Computed values

Calculations on a film of cubic CeO2 (110) on tetragonal AlInP2 (100) [zincblende (110)] with r2SCAN+rVV10 yield an ideal work of separation of 2.04 J/m², a smallest cross-interface atomic separation of 1.77 Å and an interfacial dipole energy of -2.18 eV.
Calculations on a film of rhombohedral RbDyS2 (0001) on tetragonal Ga2Te5 (100) with r2SCAN+rVV10 yield an ideal work of separation of 0.26 J/m², a smallest cross-interface atomic separation of 3.67 Å and an interfacial dipole energy of -2.94 eV.
Calculations on CuZn (110) on top of TaN-terminated Ta2N (−12−11) (ε-Fe2N structure) with r2SCAN+rVV10 yield an ideal work of separation of 3.08 J/m², a work of adhesion W_ad (at most 2γ_metal) of 3.08 J/m², a wetting angle of 25 degrees and an equilibrium interface separation d_eq of 2.09 Å.
With r2SCAN+rVV10, we obtain for a film of rhombohedral Sr3P2O8 (0001) on grossite CaAl4O7 (100) an ideal work of separation of 1.15 J/m², a smallest cross-interface atomic separation of 2.33 Å and an interfacial dipole energy of -1.22 eV.
Calculations on a film of cubic ScS (100) on cubic PtSn2 (110) with r2SCAN+rVV10 yield an ideal work of separation of 1.18 J/m², a smallest cross-interface atomic separation of 2.63 Å and a contact potential difference V_CPD of -1.62 eV.
Calculations on Pnma BaSi2O5(100) on Pnma GeSe(100) with r2SCAN+rVV10 yield an ideal work of separation of 0.38 J/m², a smallest cross-interface atomic separation of 3.10 Å and an interfacial dipole energy of -0.94 eV.
Calculations on a film of t-HfO2 (100) on cubic BP (110) with r2SCAN+rVV10 yield an ideal work of separation of 1.42 J/m², a smallest cross-interface atomic separation of 1.39 Å and an interfacial dipole energy of -1.65 eV.
With r2SCAN+rVV10, we obtain for a film of cubic YSb (100) on tetragonal Sn (100) an ideal work of separation of 0.75 J/m², a smallest cross-interface atomic separation of 3.08 Å and a contact potential difference V_CPD of 0.00 eV.
Calculations on P-3m1 Hf2N2S(0001) on P63mc GaN(10-10) with r2SCAN+rVV10 yield an ideal work of separation of 1.66 J/m², a smallest cross-interface atomic separation of 2.06 Å and an interfacial dipole energy of 0.28 eV.
Calculations on a film of tetragonal W2B (001) on orthorhombic BaB2Se6 (001) with r2SCAN+rVV10 (remark: this method failed a lab check: work of separation) yield an ideal work of separation of 2.72 J/m².
With r2SCAN+rVV10, we obtain for a film of hexagonal Ta5N6 (0001) on trigonal La2O3 (0001) (remark: this method failed a lab check: work of separation) an ideal work of separation of 1.54 J/m².
With r2SCAN+rVV10, we obtain for a film of high-temperature BaGeO3 (001) on tetragonal Bi2O2Te (112) an ideal work of separation of 0.70 J/m², a smallest cross-interface atomic separation of 2.34 Å and an interfacial dipole energy of -1.44 eV.